Computed values

At the rev-vdW-DF2 level, the reaction MoO2F2* + H* → MoO2F* + HF* on Mo(110) (remark: this method puts whole depositions too far uphill) shows a ΔEr (each adsorbed species calculated separately) of 1.41 eV.